Calculated properties

crystal; case; theory; remark; thermochemical threshold at 0 K [eV]
dissociative electron capture by gaseous CFClI2 to give CClI2 + F⁻; -; PBE0-D3(BJ)//ωB97X-D3(BJ); not checked against measurements; 0.94
the gas-phase dissociative electron attachment e⁻ + Co(SiH3)(CO)4 → Co(SiH3)(CO)3⁻ + CO; -; r²SCAN-D4//ωB97X-D3(BJ); "not checked against measurements; the double hybrid and the other functionals disagree"; -0.61
gas-phase ion-pair formation e⁻ + AsCl2(NEt2) → AsCl2⁻ + NEt2⁺ (rearranged) + e⁻; -; r²SCAN-D4//ωB97X-D3(BJ); "not checked against measurements; a ground state's spin is unsure"; 5.95
gas-phase dissociative ionization e⁻ + c-C4H2F4 → C4H2F3⁺ (SMILES F[C]1C=CC1(F)F) + F + 2 e⁻; parent molecule: 3,3,4,4-tetrafluorocyclobutene; PBE0-D3(BJ)//ωB97X-D3(BJ); -; 12.67
dissociative electron ionisation of an isolated ReOF3 molecule into ReOF2⁺, atomic fluorine and 2 outgoing electrons; -; r²SCAN-D4//ωB97X-D3(BJ); "not checked against measurements; a ground state's spin is unsure"; 13.78
gas-phase dissociative electron attachment e⁻ + GeMe3Et → GeMe3 + C2H5⁻; -; B2GP-PLYP-D3(BJ)//ωB97X-D3(BJ); not checked against measurements; 3.59
gas-phase dissociative ionization e⁻ + InCpMe2 → InMe2 + Cp⁺ + 2 e⁻; -; ωB97M-V//ωB97X-D3(BJ); not checked against measurements; 10.90
Mg⁺ + OH + 2e⁻ product channel in the electron ionization of gas-phase Mg(OH); -; B2GP-PLYP-D3(BJ)//ωB97X-D3(BJ); not checked against measurements; 10.64
the gas-phase dissociative electron attachment e⁻ + IrCp(CO)(SMe2) → IrCp(SMe2)⁻ + CO; -; B2GP-PLYP-D3(BJ)//ωB97X-D3(BJ); not checked against measurements; 2.41
F⁻ formation from gaseous WH2F by electron-induced ion-pair dissociation, leaving a rearranged WH2⁺ fragment; -; PBE0-D3(BJ)//ωB97X-D3(BJ); not checked against measurements; 10.79
reaction Si2H3(g) + e⁻ → SiH2(g) + SiH⁻(g); parent molecule: disilenyl radical; B2GP-PLYP-D3(BJ)//ωB97X-D3(BJ); not checked against measurements; 1.32
gas-phase dissociative electron attachment e⁻ + VO(OMe) → VO + OCH3⁻; -; r²SCAN-D4//ωB97X-D3(BJ); not checked against measurements; 2.28